Calculated properties

1. Zr₂TaRu₅B₂ (P4/mbm), (100) surface: PET-MAD, on structures that it relaxed and DFT didn't (remark: on the Zr side of (100), next to Ru and Zr) energy barrier for CO(ads) dissociation from a machine learning force field (MLFF), with structures optimised by the same model 0.79 eV, transition-state energy for CO dissociation (MLIP energies and geometries) -1.97 eV, machine-learned force field (MLFF) energy of side-by-side CO dissociation products at MLFF-optimized geometries -4.35 eV
2. VNi (I4₁/amd), (100) surface: DFT (r2SCAN) surface energy 2.67 J/m^2